C [Fd-3m], Mg on C's site next to S on C's site, charge +1, spin 1/2, about C3v symmetry, nucleus: S with 3 C at 1.75 Å and 1 Mg at 2.16 Å, part of the defect, 2.52 Å from the atom with the most spin by r2SCAN on HSE06 geometries => quadrupole coupling constant (QCC) eQV_zz/h for sulfur-33 19.7 MHz, N↑ − N↓ in the atom's Voronoi cell 0.098 electrons